Relaxed structures from a DFT study of TiSi2 (Cmcm); C49 structure, axes a < c < b, in shear on (010) along [001]

They can include metastable forms, forms that only their symmetry keeps from distorting, and reference structures, such as a clean host or a free molecule. Many lattices were held, and may come from another functional.

The crystal (TiSi2), relaxed in r2SCAN with its shear strain held at 1.4% and its other strains free:
{"group": "C2/m", "cell": {"a": 13.527, "b": 3.526, "c": 3.565, "beta": 90.8}, "sites": [["Si", "4i", 0.0582, 0.5, 0.751], ["Si", "4i", 0.2497, 0, 0.7501], ["Ti", "4i", 0.1033, 0, 0.2496]]}

The crystal (TiSi2), relaxed in r2SCAN with its shear strain held at 3.5% and its other strains free:
{"group": "C2/m", "cell": {"a": 13.548, "b": 3.526, "c": 3.567, "beta": 92.0}, "sites": [["Si", "4i", 0.0582, 0.5, 0.7525], ["Si", "4i", 0.2498, 0, 0.7503], ["Ti", "4i", 0.1032, 0, 0.249]]}

The crystal (TiSi2), relaxed in r2SCAN with its shear strain held at 7% and its other strains free:
{"group": "C2/m", "cell": {"a": 13.623, "b": 3.526, "c": 3.57, "beta": 93.98}, "sites": [["Si", "4i", 0.058, 0.5, 0.755], ["Si", "4i", 0.2499, 0.5, 0.2495], ["Ti", "4i", 0.1032, 0, 0.2481]]}

The crystal (TiSi2), relaxed in r2SCAN with its shear strain held at 10.5% and its other strains free:
{"group": "C2/m", "cell": {"a": 13.745, "b": 3.526, "c": 3.578, "beta": 95.93}, "sites": [["Si", "4i", 0.0578, 0.5, 0.7578], ["Si", "4i", 0.2495, 0.5, 0.2495], ["Ti", "4i", 0.1032, 0, 0.2479]]}

The crystal (TiSi2), relaxed in r2SCAN with its shear strain held at 14% and its other strains free:
{"group": "C2/m", "cell": {"a": 13.923, "b": 3.524, "c": 3.588, "beta": 97.82}, "sites": [["Si", "4i", 0.0573, 0.5, 0.2614], ["Si", "4i", 0.2486, 0.5, 0.7502], ["Ti", "4i", 0.103, 0, 0.7501]]}

The crystal (TiSi2), relaxed in r2SCAN with its shear strain held at 17.5% and its other strains free:
{"group": "C2/m", "cell": {"a": 14.122, "b": 3.513, "c": 3.606, "beta": 99.65}, "sites": [["Si", "4i", 0.0569, 0.5, 0.2665], ["Si", "4i", 0.2466, 0.5, 0.7534], ["Ti", "4i", 0.1017, 0, 0.7595]]}

The crystal (TiSi2), relaxed in r2SCAN with its shear strain held at 21% and its other strains free:
{"group": "C2/m", "cell": {"a": 14.41, "b": 3.503, "c": 3.61, "beta": 101.37}, "sites": [["Si", "4i", 0.0563, 0.5, 0.2748], ["Si", "4i", 0.2425, 0.5, 0.7589], ["Ti", "4i", 0.0999, 0, 0.7759]]}

The crystal (TiSi2), relaxed in r2SCAN with its shear strain held at 20.12% and its other strains free:
{"group": "C2/m", "cell": {"a": 14.326, "b": 3.506, "c": 3.61, "beta": 100.95}, "sites": [["Si", "4i", 0.0564, 0.5, 0.2719], ["Si", "4i", 0.2438, 0.5, 0.7573], ["Ti", "4i", 0.1004, 0, 0.7702]]}

The crystal (TiSi2), relaxed in r2SCAN with its shear strain held at 18.47% and its other strains free:
{"group": "C2/m", "cell": {"a": 14.193, "b": 3.51, "c": 3.608, "beta": 100.14}, "sites": [["Si", "4i", 0.0567, 0.5, 0.2684], ["Si", "4i", 0.2456, 0.5, 0.755], ["Ti", "4i", 0.1012, 0, 0.7632]]}

The crystal (TiSi2), relaxed in r2SCAN with its shear strain held at 19.25% and its other strains free:
{"group": "C2/m", "cell": {"a": 14.255, "b": 3.508, "c": 3.61, "beta": 100.52}, "sites": [["Si", "4i", 0.0565, 0.5, 0.2701], ["Si", "4i", 0.2448, 0.5, 0.756], ["Ti", "4i", 0.1009, 0, 0.7665]]}

The crystal (TiSi2), relaxed in PBEsol with its shear strain held at 1.4% and its other strains free:
{"group": "C2/m", "cell": {"a": 13.354, "b": 3.516, "c": 3.56, "beta": 90.8}, "sites": [["Si", "4i", 0.06, 0.5, 0.7508], ["Si", "4i", 0.2496, 0, 0.7502], ["Ti", "4i", 0.1025, 0, 0.2496]]}

The crystal (TiSi2), relaxed in PBEsol with its shear strain held at 3.5% and its other strains free:
{"group": "C2/m", "cell": {"a": 13.373, "b": 3.516, "c": 3.561, "beta": 92.0}, "sites": [["Si", "4i", 0.06, 0.5, 0.7522], ["Si", "4i", 0.2497, 0, 0.7505], ["Ti", "4i", 0.1025, 0, 0.2492]]}

The crystal (TiSi2), relaxed in PBEsol with its shear strain held at 7% and its other strains free:
{"group": "C2/m", "cell": {"a": 13.438, "b": 3.516, "c": 3.566, "beta": 93.99}, "sites": [["Si", "4i", 0.06, 0.5, 0.7545], ["Si", "4i", 0.25, 0, 0.7508], ["Ti", "4i", 0.1024, 0, 0.2488]]}

The crystal (TiSi2), relaxed in PBEsol with its shear strain held at 10.5% and its other strains free:
{"group": "C2/m", "cell": {"a": 13.542, "b": 3.514, "c": 3.575, "beta": 95.94}, "sites": [["Si", "4i", 0.0599, 0.5, 0.7569], ["Si", "4i", 0.2496, 0.5, 0.249], ["Ti", "4i", 0.1022, 0, 0.2492]]}

The crystal (TiSi2), relaxed in PBEsol with its shear strain held at 14% and its other strains free:
{"group": "C2/m", "cell": {"a": 13.682, "b": 3.505, "c": 3.593, "beta": 97.85}, "sites": [["Si", "4i", 0.0599, 0.5, 0.26], ["Si", "4i", 0.2488, 0.5, 0.7497], ["Ti", "4i", 0.1015, 0, 0.7534]]}

The crystal (TiSi2), relaxed in PBEsol with its shear strain held at 17.5% and its other strains free:
{"group": "C2/m", "cell": {"a": 13.889, "b": 3.495, "c": 3.606, "beta": 99.68}, "sites": [["Si", "4i", 0.0596, 0.5, 0.2643], ["Si", "4i", 0.2467, 0.5, 0.7521], ["Ti", "4i", 0.1005, 0, 0.7608]]}

The crystal (TiSi2), relaxed in PBEsol with its shear strain held at 21% and its other strains free:
{"group": "C2/m", "cell": {"a": 14.189, "b": 3.489, "c": 3.604, "beta": 101.4}, "sites": [["Si", "4i", 0.0587, 0.5, 0.2729], ["Si", "4i", 0.2426, 0.5, 0.757], ["Ti", "4i", 0.099, 0, 0.7758]]}

The crystal (TiSi2), relaxed in PBEsol with its shear strain held at 18.48% and its other strains free:
{"group": "C2/m", "cell": {"a": 13.969, "b": 3.494, "c": 3.606, "beta": 100.17}, "sites": [["Si", "4i", 0.0593, 0.5, 0.2665], ["Si", "4i", 0.2457, 0.5, 0.7532], ["Ti", "4i", 0.1002, 0, 0.7642]]}

The crystal (TiSi2), relaxed in RPBE with its shear strain held at 1.4% and its other strains free:
{"group": "C2/m", "cell": {"a": 13.661, "b": 3.567, "c": 3.597, "beta": 90.8}, "sites": [["Si", "4i", 0.0589, 0.5, 0.2509], ["Si", "4i", 0.2498, 0, 0.2501], ["Ti", "4i", 0.1034, 0, 0.7496]]}

The crystal (TiSi2), relaxed in RPBE with its shear strain held at 3.5% and its other strains free:
{"group": "C2/m", "cell": {"a": 13.68, "b": 3.566, "c": 3.599, "beta": 92.0}, "sites": [["Si", "4i", 0.0589, 0.5, 0.2523], ["Si", "4i", 0.2498, 0, 0.2504], ["Ti", "4i", 0.1033, 0, 0.749]]}

The crystal (TiSi2), relaxed in RPBE with its shear strain held at 7% and its other strains free:
{"group": "C2/m", "cell": {"a": 13.75, "b": 3.567, "c": 3.604, "beta": 93.99}, "sites": [["Si", "4i", 0.0588, 0.5, 0.2546], ["Si", "4i", 0.2499, 0.5, 0.7493], ["Ti", "4i", 0.1033, 0, 0.7482]]}

The crystal (TiSi2), relaxed in RPBE with its shear strain held at 10.5% and its other strains free:
{"group": "C2/m", "cell": {"a": 13.865, "b": 3.566, "c": 3.612, "beta": 95.94}, "sites": [["Si", "4i", 0.0586, 0.5, 0.2571], ["Si", "4i", 0.2495, 0.5, 0.7492], ["Ti", "4i", 0.1032, 0, 0.748]]}

The crystal (TiSi2), relaxed in RPBE with its shear strain held at 14% and its other strains free:
{"group": "C2/m", "cell": {"a": 14.025, "b": 3.558, "c": 3.628, "beta": 97.84}, "sites": [["Si", "4i", 0.0583, 0.5, 0.7607], ["Si", "4i", 0.2485, 0.5, 0.2501], ["Ti", "4i", 0.1025, 0, 0.2525]]}

The crystal (TiSi2), relaxed in RPBE with its shear strain held at 21% and its other strains free:
{"group": "C2/m", "cell": {"a": 14.531, "b": 3.54, "c": 3.644, "beta": 101.38}, "sites": [["Si", "4i", 0.0574, 0.5, 0.274], ["Si", "4i", 0.2425, 0.5, 0.758], ["Ti", "4i", 0.0997, 0, 0.7772]]}

The crystal (TiSi2), relaxed in RPBE with its shear strain held at 17.5% and its other strains free:
{"group": "C2/m", "cell": {"a": 14.233, "b": 3.548, "c": 3.644, "beta": 99.67}, "sites": [["Si", "4i", 0.058, 0.5, 0.2657], ["Si", "4i", 0.2465, 0.5, 0.753], ["Ti", "4i", 0.1013, 0, 0.7615]]}
